Calculated properties

AM05 predicts that SnMg3Se2Te2 (R3m, rhombohedral) ((11-20) biaxial strain, ε = +2.4%) has a computed E_g^dir of 1.290 eV.

LAK predicts that C14H16N2Se6 (P-1, triclinic) (4 GPa) has a computed E_g^dir of 1.254 eV.

HSE06+D3 gives TiP2O6F2 (P-3, trigonal) (1 GPa) a computed E_g^dir of 4.580 eV.

WC gives ordered Sr2Cu2Te0.5S0.5Se2 (P-1, triclinic) a computed E_g^dir of 0.845 eV.